Q: What does RPBE//rev-vdW-DF2 give for the reaction of Ir(CH2CHCHCH2)* with O* forming Ir* and CH2CHCH(CH2)O* on Ir(100) (remark: the saddle is only one stage's, and another may be higher; DFT didn't follow the whole path)?
A: The activation barrier from the separately adsorbed reactants is 1.93 eV.

Q: What does r2SCAN on HSE06 geometries give for Ag on the Zn site adjacent to N on the O site in wurtzite ZnO (charge -1, spin 1/2, about C3v symmetry, nucleus: Zn with 1 N at 1.92 Å and 3 O at 1.99 to 2.02 Å, 1.92 Å from the atom with the most spin, mean of 3 alike)?
A: The quadrupole coupling eQVzz/h of ⁶⁷Zn is -18.4 MHz and the net spin on the atom (in its Voronoi cell) is 0.014 electrons.

Task: estimate the ωB97M-V/SMD//B3LYP-D4 result for HF2⁻-induced Si–Si cleavage of SiH2(SiH3)-SiH3 in water (cluster model for Si) (1 M etchant, no further explicit water, associative path) (remark: this method missed its lab check; in ωB97M-V/SMD it lies below a neighboring minimum, so is no barrier from that side; with so few waters the separated reactants lie too high, so the etchant seems too reactive).
Answer: Gibbs energy of the second transition state relative to the separated reactants (Si-Si breaks, 25 °C) 72.6 kJ/mol and Gibbs energy of the third transition state relative to the separated reactants (H transfer, 25 °C) 70.8 kJ/mol

Q: What does r2SCAN on HSE06 geometries give for Be on the Si site adjacent to a H interstitial defect in 4H-SiC (P63mc, no. 186) (4H polytype, silicon k site, 0 charge state, spin-1/2, approximate point group C1)?
A: The net spin on all the Be atoms is 0.04 electrons, the net spin on all the C atoms is 0.93 electrons, the net spin on all the H atoms is 0.00 electrons and the net spin on all the Si atoms is 0.03 electrons.

Task: estimate the PBEsol + Kubo-Greenwood result for randomly placed Cu atoms on Si sites in cubic NiSi2 (Fm-3m, no. 225) (18% of Si sites, equivalent to 12.1 per 100 total lattice sites, no thermal vibrations, isotropic average) (remark: over 15% unsure, as the sampled cells differ).
Answer: residual resistivity 44.2 μΩ cm and residual resistivity per defect concentration 3.7 μΩ cm per % of sites

Task: estimate the PBEsol ΔSCF on r2SCAN+rVV10 geometries result for a C atom (bonded to 3 H and C; C-C 1.53 Å; one of 2 alike) of intact adsorbed GaEt3 on hydroxylated m-ZrO2(-111) slab with 4.5 bridge-bonded OH per nm² of surface (adsorbed at an areal density of 0.75/nm²) (remark: its lab check passed, but had no case like this; a bond of the surface opens).
Answer: core-level C 1s binding energy (from the vacuum level of the adsorbate-free surface, calibrated to one measured line) 289.04 eV

Task: estimate the HISS result for an O dangling bond (backed by one Si) with added H near the interface of amorphous SiO2 on monolayer MoS2 (z = 0.5 Å into amorphous SiO2, with z = 0 at interface 1) (remark: one site in one model; includes a wider rearrangement of the stack; a lower structure may be missing; the same calculation in HSE06 missed its lab check).
Answer: binding energy (positive if bound) relative to a free H atom (charge 0 before and after) 5.25 eV, binding energy (positive if bound) relative to a free H atom (Fermi level at the VBM of monolayer MoS2) 3.93 eV and binding energy (positive if bound) relative to a free H atom (Fermi level at mid-gap of monolayer MoS2) 5.00 eV

Q: What does DFT (LDA) give for polar orthorhombic (Pca21) ZrO2 with La on 12.5% of the cation sites and W on 6.25% of the cation sites (stress-free, one quasi-random Zr26La4W2O64 cell, uniform polarization reversal through the tetragonal structure) (remark: not checked against measurements; probably an upper bound; the tetragonal structure is distorted)?
A: The switching barrier is 10.5 meV per formula unit.

Q: What does hybrid DFT (HSE06) give for Pd on Al's site in wurtzite AlN (P63mc) (net spin 1 μB at charge -2 and 0 μB at charge -3) (remark: such energies were too low in their lab check)?
A: The vertical emission energy if radiative (electron capture at charge -2) is 0.32 eV, the vertical photoionization energy (electron release from charge -3) is 1.97 eV, the vertical emission energy if radiative (hole capture at charge -3) is 3.63 eV and the vertical photoionization energy (hole release from charge -2) is 5.28 eV.

Task: estimate the DD-RSH-CAM result for a Mn interstitial defect in rhombohedral Sb2Te3 (R-3m, no. 166) (remark: this charge state isn't settled).
Answer: distance from the Mn atom to its nearest neighbour, Te (charge +2) 2.91 Å

Task: estimate the LAK on r2SCAN geometries result for an O atom (bonded to 4 Zn; 3.38 Å from the defect) at an O vacancy holding one H (charge -1; as H on metal; the missing O was bonded to 4 Zn; nearest metals Zn at 1.8 Å, Zn at 1.8 Å, Zn at 2.0 Å, Zn at 2.2 Å and Ga at 3.1 Å) in amorphous Ga-Zn oxide (Ga:Zn = 1:2) (remark: such values missed their lab check; a learned potential made the glass; it may ionize in a larger cell; metals trap two of the electrons, and in HSE06 such forms are almost never as stable as charge +1).
Answer: quadrupole coupling C_Q of ¹⁷O -3.23 MHz

Task: estimate the r2SCAN+rVV10 result for a freestanding (001)-oriented film of GeO2 in the α-PbO2 structure (Pbcn, 6 cation layers thick) (2×1 slab with HF adsorbed on both sides, 2 per 46 Å² on each, indexed to a 4.3 × 5.3 × 4.8 Å cell) (remark: not checked against measurements; sensitive to the arrangement of H; the k-mesh can miss a band edge).
Answer: ionisation energy (mean of both faces) 8.35 eV, electron affinity (mean of both faces) 5.80 eV and calculated band gap (counting any surface states) 2.55 eV

Task: estimate the HSE06 on r2SCAN+rVV10 geometries result for the Fe_Ti–V_O defect dipole at a (100) 180° ferroelectric domain wall in tetragonal BaTiO3 (a and b fixed to the SrTiO3 lattice, charge state +1, defect pair at (0.5, 0.5, 0.5) and (0, 0.5, 0.5) in the nonpolar parent cell, wall area 65 Å² per pair, wall kept planar during motion) (remark: not checked against measurements; may not be converged with the cell's length).
Answer: barrier for the same area of wall without the defect 0.435 eV

Q: What does LC-ωPBE-D3(BJ)/SMD//B3LYP-D4 give for the aqueous reaction of HF2⁻ and NH4⁺ with Si(NH2)(OH)2-N(SiH3)2 (a model cluster for Si3N4) that breaks the Si–N bond (3 more waters included explicitly, 1 mol dm⁻³ etchant with its components already associated, proceeds associatively) (remark: this method missed its lab check)?
A: The Gibbs energy of the reactant complex relative to the separated reactants (25 °C) is 2.3 kJ/mol, the Gibbs energy of the first transition state relative to the separated reactants (Si-F forms, 25 °C) is 22.9 kJ/mol, the Gibbs energy of the first intermediate relative to the separated reactants (adduct, 25 °C) is -19.3 kJ/mol, the Gibbs energy of the second transition state relative to the separated reactants (Si-F forms, 25 °C) is 20.1 kJ/mol, the Gibbs energy of the second intermediate relative to the separated reactants (adduct, 25 °C) is -17.6 kJ/mol and the Gibbs energy of the third transition state relative to the separated reactants (H transfer, 25 °C) is 1.9 kJ/mol.

Q: What does hybrid DFT (HSE06) give for Ti on Hf's site next to interstitial H in HfO2 (Pca21) (charge -2, spin 1/2, about C1 symmetry, nucleus: Hf with 7 O at 2.05 to 2.29 Å, 3.39 Å from the atom with the most spin) (remark: hardly checked against measurements for such a metal; the electron may be partly the host's own; the isotropic part lacks core polarization)?
A: The isotropic ¹⁷⁷Hf hyperfine coupling a is 5.75 MHz and the axial ¹⁷⁷Hf hyperfine coupling b (A∥ = a + 2b) is 0.22 MHz.

Task: estimate the optB88-vdW//rev-vdW-DF2 result for the elementary step (CH3)3CNH2* → (CH3)3CNH* + H* on O-covered Mo(110) with 10.7 preadsorbed O atoms per nm² (supercell area of 1.12 nm²) (remark: the same calculation in rev-vdW-DF2 missed its lab check on clean surfaces' barriers; the layer has a lower arrangement that the search missed; the barrier may be too high, as the path starts above the reactants' lowest state; the layer rearranges into a higher form than its reference, and a lower one may exist; any barrier to entering the layer is left out).
Answer: energy of the transition state relative to the gas-phase reactant -0.13 eV

Task: estimate the r2SCAN+rVV10 result for the reaction Mg-O-H* + ZrCl4 → Mg-O-ZrCl3* + HCl (next cycle's ligand exchange; following O-H* + MgCp2 → O-Mg(C5H5)* + CpH and then O-Mg(C5H5)* + H2O → O-Mg(OH)* + CpH; the grafted Mg is bonded to two O and one OH of the surface) on SiO2(101) (α-cristobalite, 4.9 single silanols/nm²) (cell area 1.63 nm²) (remark: the reference surface relaxed to a lower form; the starting fragment isn't quite the equation's; the surface rearranged as it relaxed).
Answer: highest occupied level of the slab (before the step, relative to vacuum) -7.02 eV, lowest unoccupied level of the slab (before the step, relative to vacuum) -1.29 eV, highest occupied level of the slab (after the step, with any gaseous product gone, relative to vacuum) -7.53 eV and lowest unoccupied level of the slab (after the step, with any gaseous product gone, relative to vacuum) -2.76 eV

Q: What does TASK on r2SCAN geometries give for cubic SrTiO3 (Pm-3m) with Cl on 2.08% of the O sites (1.0×10²¹ cm⁻³) (periodic array of neutral dopants, at the undoped r2SCAN lattice, no spin-orbit coupling) (remark: not checked against measurements; forms that distort the whole host were lower)?
A: The Fermi level above the conduction band edge is 0.142 eV.

Q: What does PBE0-D3(BJ)/SMD//B3LYP-D4 with 12 explicit outer waters give for the aqueous equilibrium [Ce(H2O)9]⁴⁺ + Br⁻ ⇌ [CeBr(H2O)8]³⁺ + H2O (remark: the same calculation in ωB97M-V/SMD missed its lab check; the method's mean absolute error on like measurements is 3.3 log units)?
A: The log10 of the binding constant at 25 °C is -2.7.

Q: What does r2SCAN+rVV10 give for layered hexagonal (held flat) ZnO with Y on 8.33% of the cation sites and compensating vacancies on 4.17% of the cation sites (stress-free, one quasi-random Zn42Y4O48 cell) (remark: not checked against measurements)?
A: The lattice constant a is 3.450 Å and the lattice constant c is 4.467 Å.

Q: What does r2SCAN ΔSCF give for Ga on the Al site adjacent to La on the Al site in corundum (Al2O3) (charge -2, atom: Ga with 6 O at 2.06 to 2.51 Å, part of the defect) (remark: such values missed their lab check, which had only other elements)?
A: The core-level Ga 2p binding-energy shift (relative to Ga on Al's site at charge 0) is -2.91 eV, the initial-state part of the Ga 2p shift (relative to Ga on Al's site at charge 0) is -2.48 eV and the final-state (screening) part of the Ga 2p shift (relative to Ga on Al's site at charge 0) is -0.43 eV.

Task: estimate the transition-state theory with Eckart tunneling on CCSD(T)//ωB97X-D3(BJ) result for the gas-phase protolysis SiH(CH3)3 + PH3 → CH3Si(CH3)2PH2 + H2 (remark: the same calculation in ωB97M-V missed its lab check on rates).
Answer: log10 of the rate constant in cm³ molecule⁻¹ s⁻¹ (100 °C, high-pressure limit) -48.9, log10 of the rate constant in cm³ molecule⁻¹ s⁻¹ (200 °C, high-pressure limit) -41.6, log10 of the rate constant in cm³ molecule⁻¹ s⁻¹ (300 °C, high-pressure limit) -36.7 and log10 of the rate constant in cm³ molecule⁻¹ s⁻¹ (400 °C, high-pressure limit) -33.1

Q: What does RPBE//rev-vdW-DF2 give for the reaction Ni(EtCp)2* → Ni(cyclo[C(CHCH3)CHCHCHCH])(EtCp)* + H* on Ni/Si-terminated NiSi(111) precovered with 3.9 CH3 per nm² (supercell area of 1.54 nm²) (remark: any barrier to entering the layer is left out)?
A: The energy of the transition state relative to the gas-phase reactant is 1.21 eV.

Task: estimate the PBE0-D3(BJ)//ωB97X-D3(BJ) result for the prereaction complex for the ligand exchange ScBr3(g) + SiH2I2(g) → ScBr2I(g) + SiH2BrI(g) (multiplicity = 1) (remark: not checked against measurements).
Answer: enthalpy at 298 K relative to the separated reactants -74.5 kJ/mol

Task: estimate the hybrid DFT (HSE06) result for N on O's site with added H near the interface of amorphous HfO2 on amorphous In3GaZn2O8 (2.6 Å into the amorphous In3GaZn2O8 from interface 1) (remark: one site in one model; the passivant doesn't stay bonded at the defect; this method missed its lab check).
Answer: isotropic N-14 hyperfine coupling of the atom with the most spin (charge state +1) 27.0 MHz

Q: What does RPBE//rev-vdW-DF2 give for the reaction Al(CH3CH(CH2)CH3)3* → Al(CH3CH(CH2)CH3)2* + CH3CH(CH2)CH3* on Al-terminated θ-CuAl2(001) precovered with 7.1 Cl per nm² (1.83 nm² cell) (remark: the surface itself rearranges; it may split as it lands; the layer rearranges into a higher form than its reference, and a lower one may exist; the reactant is unbound in this method, so this means little)?
A: The activation barrier from the adsorbed reactant is 2.06 eV.

Task: estimate the DFT (r2SCAN) result for an In atom (bonded to 5 O; 3.98 Å from the defect) at an O vacancy holding one H (charge +1; as H on metal; the missing O was bonded to 2 In and 2 Zn; nearest metals Zn at 1.9 Å, In at 2.0 Å, Zn at 2.3 Å, In at 2.4 Å and Zn at 3.3 Å) in amorphous In-Zn oxide (In:Zn = 1:2) (remark: such values missed their lab check, which had only other elements; a learned potential made the glass).
Answer: quadrupole coupling C_Q of ¹¹⁵In 249 MHz and field-gradient asymmetry η 0.38

Task: estimate the r2SCAN+rVV10//rev-vdW-DF2 result for the reaction Pt(Cp)* + H* → Pt* + CpH* on Pt(111) (remark: the same calculation in rev-vdW-DF2 missed its lab check; the saddle is only one stage's, and another may be higher; DFT didn't follow the whole path).
Answer: activation barrier from the separately adsorbed reactants 1.30 eV

Q: What does hybrid DFT (HSE06) give for an O atom (bonded to 3 Al at 1.73 to 1.87 Å; 2.7 Å from the defect's centre; 5.7 Å into the amorphous Al2O3 from the interface) at an O vacancy (charge 0; 4.2 Å into the amorphous Al2O3 from the interface) in a stack of amorphous ZrO2 on an amorphous Al2O3 substrate (remark: one small model of the interface)?
A: The intrinsic-atomic-orbital (IAO) charge of O (ground state) is -0.91 e.

Q: What does r2SCAN on HSE06 geometries give for vanadium on the Ga site in beta-Ga2O3 (charge +1, spin 1/2, on the Ga site with 6 O at a mean 2.00 Å, about Cs symmetry, nucleus: O with 1 V at 1.87 Å and 2 Ga at 1.89 Å, 1.87 Å from the atom with the most spin) (remark: in a test radical the isotropic part was over 25% off the all-electron value)?
A: The isotropic ¹⁷O hyperfine coupling a is 7.21 MHz and the axial ¹⁷O hyperfine coupling b (A∥ = a + 2b) is 2.01 MHz.

Q: What does r2SCAN+rVV10 give for polar orthorhombic (Pca21) ZrO2 with Be on 3.12% of the cation sites and compensating vacancies on 1.56% of the O sites ((111) film, -2% biaxial strain, Zr31BeO63 SQS cell, homogeneous polarization switching via Pbcm with O crossing the cation planes) (remark: this method missed its lab check; real films switch at far lower fields)?
A: The intrinsic coercive field from the path's steepest slope (forward) is 18.9 MV/cm and the intrinsic coercive field from the path's steepest slope (backward) is 11.5 MV/cm.

Task: estimate the hybrid DFT (HSE06) result for an In vacancy near the interface of pseudomorphic In0.5Ga0.5As on InP(001) (8.1 Å into the In0.5Ga0.5As from interface 1, at a site bonded to 4 As) (remark: one site in one model; a metastable level; the defect moves or rebonds away from this site; this method missed its lab check; includes rebonding).
Answer: vertical level above valence band of In0.5Ga0.5As (charge 0 to -1) 0.85 eV, relaxation energy after the vertical transition (charge 0 to -1) 0.56 eV and mass-weighted displacement ΔQ between the charge states (0/-1) 22.4 amu^½ Å